DFT results

GePt<sub>3</sub>Si (Cmcm, orthorhombic) was studied in DFT (r2SCAN) (remark: doubtful: it includes the strain energy of another functional's geometry), where its ΔH<sub>f</sub> equals -0.6 eV atom⁻¹.
Within DFT (PBEsol), a GeSc<sub>2</sub>Te<sub>4</sub>(100) slab (I-4m2, tetragonal) (slab thickness = 5.8 Å) is found to have an ionisation energy of 4.9 eV.